Calculated properties

r²SCAN+U gives triclinic V3O5(01-2) surface in P-1 an adsorption energy of NH3 on a metal or metalloid ion of -1.40 eV.
DFT (r2SCAN) predicts that hexagonal Hf2ZnB2 in P-6m2 has a formation energy of -0.6 eV/atom.
r²SCAN+rVV10 predicts that anti-ThCr2Si2-type Gd2BiO2(103) surface has a work function of 3.4 eV.
r²SCAN+rVV10 gives orthorhombic InGe2Te3 in Immm a volume of 27 Å³/atom.
hybrid DFT (HSE06) predicts that orthorhombic Sr5Ga2As6 in Pbam has a calculated band gap of 0.5 eV.
derived from HSE06, and from the study of self-trapping (r²SCAN, with the carrier's self-interaction removed), with any spin-orbit correction predicts that rhombohedral Na2GeTeO6 in R3 has a calculated band gap, with any spin-orbit shift, less the depth of the self-trapped hole's level of 2.20 eV.
DFT (r2SCAN) predicts that orthorhombic Sc3Al2B2 in Cmmm has a formation energy of -0.6 eV/atom.
DFT (r2SCAN) gives tetragonal SnF4 in I4/mmm a density of 4.94 g/cm³ and a cohesive energy of 3.98 eV/atom. Experimentally, it has a density of 4.78 g/cm³ (292 K) and a cohesive energy of 3.69 eV per atom (heats of formation).
DFT (r2SCAN) predicts that the (023) surface of Pd5Si in C2/m has a surface energy of 1.5 J/m2.
r²SCAN+rVV10 predicts that In2SnTe in Cmcm has a volume of 29 Å³/atom.
RPA, on RPBE's structures gives hcp Gd(0001) surface (sites: 1) an adsorption energy of H in the RPA of -0.97 eV, an adsorption energy of N in the RPA of -3.12 eV and an adsorption energy of H less that of N in the RPA of 2.15 eV.
DFT (r2SCAN) gives orthorhombic Sc6Fe2Tl in Immm a volume of 21 Å³/atom.
the study of adsorption in HSE06 (starting from r²SCAN's structures) predicts that orthorhombic Nb5Te(010) surface in Cmmm has an adsorption energy of H by HSE06 of -0.99 eV, an adsorption energy of N by HSE06 of -2.86 eV and an adsorption energy of H less that of N by HSE06 of 1.86 eV.
DFT (r2SCAN) predicts that C(i) in monoclinic Co6Al19 in C2/m has a binding energy of one added C atom of -1.85 eV, a volume that one added C atom takes up of 2.2 Å³ and a change of the cell's net moment with one C atom added of 0.00 μB.
the study of adsorption in HSE06 (starting from r²SCAN's structures) gives tetragonal Ti2NbGe2(221) surface in P4/mbm an adsorption energy of O by HSE06 of -2.734 eV.
r²SCAN+D4 predicts that Pr3P2 in C2/m has a formation energy of -1.4 eV/atom.